Simulation summary

Zr_Hf in SnInHf4 (space group P4/mcc, #124) (site fraction 1/16) was studied in r²SCAN, where its N(E) within ~0.4 eV of EF equals 0.675 states/eV per atom. Within rMS-RPBEl, Ca3Ga4Si2 (space group C2/m) is found to have a calculated electronic band gap of 0.0 eV. Sc9SbGe6 (space group P-31m, #162) (distant dopant pair) was studied in PET-OMat-S (machine-learned potential), where its pair association energy (negative favors association) equals 0.517 eV. Within GGA-PBEsol, FeMn2 (space group C2/m, #12) is found to have a N(E) within ~0.2 eV of EF of 1.130 states/eV per atom, a Hill shear modulus of 172.5 GPa, an aggregate Young's modulus Y (VRH) of 438.2 GPa, a νH of 0.270, an isotropic aggregate VP of 7.777 km/s and a vt (polycrystal) of 4.365 km/s. Ga_In in In2S3 (indium sulfide) (space group R-3c, #167) (site fraction 1/12) was studied in DD-r2SCANH, where its calculated largest eigenvalue gap in the neighborhood of the Fermi level equals 1.667 eV and its calculated ε(lowest unoccupied) − ε(highest occupied) equals 1.667 eV. Measurements on undoped In2S3 (I41/amd) find a band gap of 2.1 eV. Within Stillinger-Weber (force field), CdZn2STeSe (space group I212121) is found to have a Debye temperature from elastic wave velocities of 221.5 K. CuTiSb(100) surface (space group I4/mmm, #139) (slab thickness = 11.6 Å) was studied in r²SCAN, where its work function φ equals 4.4 eV. Within r²SCAN, AgPt2B (space group P21/m, #11) is found to have an atomic volume of 14 Å³/atom.